DFT results

At the r2SCAN+rVV10 level, the reaction OH(surface) + HCl(g) → Cl(surface) + H2O(g) on Cl-substituted hydroxylated α-Al₂O₃(0001), initially 15.3 bridging OH per nm², with 0.7 per nm² of them replaced by Cl (1.37 nm² cell) (remark: not checked against measurements) shows a mean ΔE_rxn from zero up to this coverage of 0.36 eV.